Calculations on AgHf3Ti6S18 (P-3m1) with r²SCAN yield a theoretical density of 4.18 g cm⁻³, a decomposition energy (negative if stable) of 18 meV atom⁻¹, a cohesion energy of 5.21 eV/atom and a D(EF) of 0.33 per eV per atom.

With r²SCAN, we obtain for Ta7Ni18Pd3 (Pmmn) a net spin moment of 0.0 Bohr magnetons per atom.

Calculations on the (11-22) Hf10Ge7 surface (P-31m) with r²SCAN yield a surface energy γ of 1.9 J/m2.

Calculations on MgRh2IrGaGe (Pnma) with r²SCAN yield a net spin moment of 0.0 Bohr magnetons per atom.

With r²SCAN, we obtain for Ba4Cu3Si (Amm2) an elastic shear modulus of 8 GPa and a Young's modulus E of 21 GPa.

With r²SCAN, we obtain for Cu2Cd5GaS8 (P-42m) a theoretical density of 4.68 g cm⁻³, a decomposition energy (negative if stable) of 57 meV atom⁻¹, a cohesion energy of 3.14 eV/atom and a D(EF) of 0.37 per eV per atom.

Calculations on ordered SnTe0.25S0.75 (Pm) with r2SCAN+rVV10 yield a mean atomic volume of 27 Å³/atom.

With r²SCAN, we obtain for Zr3AlGe2Si3 (Fdd2) a mean atomic volume of 17 Å³/atom.

With r2SCAN+rVV10, we obtain for Sc9Bi5O5 (P4/n) a theoretical density of 6.89 g cm⁻³, a decomposition energy (negative if stable) of 25 meV atom⁻¹, a cohesion energy of 5.57 eV/atom and a D(EF) of 0.31 per eV per atom.

With r²SCAN, we obtain for Sc3ThZrCN4 (Cm) a mean atomic volume of 13 Å³/atom.

With r²SCAN, we obtain for Cu3Mg2In3Si4S16 (P-4) a net spin moment of 0.0 Bohr magnetons per atom.

With HSE, we obtain for LuGaZrSn4O13 (C2/m) a computed Eg^dir of 3.66 eV and a theoretical density of 6.63 g cm⁻³.

Calculations on CrRe3N2 (Amm2) with r²SCAN yield a theoretical density of 15.48 g cm⁻³, a decomposition energy (negative if stable) of 56 meV atom⁻¹, a cohesion energy of 6.25 eV/atom and a D(EF) of 0.21 per eV per atom.

Calculations on Li25Zr12CN23 (Cm) with r²SCAN yield a mean atomic volume of 10 Å³/atom.

Calculations on the (011) surface of NiPtSi2 (P21/m) (slab: large) with r²SCAN yield a r2SCAN-calculated adsorption energy E_ads for H2O of -0.66 eV, a r2SCAN-calculated adsorption energy E_ads for NH3 of -1.25 eV and an E_ads(H2O) − E_ads(NH3) (r2SCAN) of 0.59 eV.

With r2SCAN+rVV10, we obtain for the (211) La32CTe23 surface (I-4) a surface energy γ of 0.9 J/m2.

Calculations on ZrTc (Pm-3m) with r²SCAN yield a theoretical density of 8.92 g cm⁻³, a decomposition energy (negative if stable) of -46 meV atom⁻¹, a cohesion energy of 6.37 eV/atom and a D(EF) of 0.90 per eV per atom.

Calculations on Mo2CoGa3 (P4_132) with LDA yield a theoretical density of 9.71 g cm⁻³, a decomposition energy (negative if stable) of 80 meV atom⁻¹ and a D(EF) of 0.57 per eV per atom.

As measured, MgAl2O4 (Fd-3m) has a density of 3581 kg/m³, or 3.581 g/cm³ (spinel) and a cohesive energy of 6.101 eV per atom. Calculations on magnesium aluminate spinel (Fd-3m) with r²SCAN yield a theoretical density of 3.59 g cm⁻³ and a cohesion energy of 6.15 eV/atom.

Calculations on the (210) CuSc5S8 surface (F-43m) with r²SCAN yield a surface energy γ of 0.7 J/m2.

With GGA-PBEsol, we obtain for Ta17Zn5 (P2/m) an enthalpy of formation of 0.0 eV/atom.

With r²SCAN, we obtain for the (211) MnIr4Ga3 surface (Im-3m) a vacuum work function of 4.9 eV.

Calculations on the (110) surface of NbMnFe2Sn8 (P422) with r²SCAN (remark: on the first side of (110), next to Mn and Nb) yield a r2SCAN energy of H2 fragments coadsorbed on neighboring sites of -1.00 eV.

With r²SCAN, we obtain for Tb4Ga13 (P4/mmm) a minimum site-exchange energy of two unlike atoms of 1.79 eV.